| crystal | system | theory | remark | out-of-plane polarization at the film center normalized to the bulk value [%] |
|---|---|---|---|---|
| a shorted capacitor of polar (Pca21) Hf0.5Zr0.5O2 (111) between Re(0001) electrodes | 6 cation planes thick, ordered alloy, hcp Re strained to fit the film, abrupt single-domain model, polarization counted from cubic fluorite | r²SCAN+rVV10 | not checked against measurements | 107 |
| (0001)-oriented wurtzite Al0.67Sc0.33N between shorted (110)-oriented molybdenum electrodes | 8 cation planes thick, ordered alloy with zigzag chains of the rarer cation, bcc Mo strained to fit the film, single domain, with 1/3 O added for each outermost cation at its top interface, polarized away from the top interface | r²SCAN+rVV10 | not checked against measurements; an interface reacted | 101 |
| short-circuited LaNiO3/PbZr0.5Ti0.5O3/LaNiO3 (001) capacitor with a tetragonal P4mm film and LaO-terminated electrodes | thickness 17 cation planes, (Zr,Ti)O2 terminal planes, ordered Zr/Ti alloy, electrode cubic perovskite LaNiO3 matched to the film lattice, ideal abrupt monodomain model | r²SCAN+rVV10 | not checked against measurements; the electrode is strained by up to 5.1%; carriers spilled into the film in r2SCAN+rVV10, so barriers and fields reflect a pinned band edge, not the interface | 82 |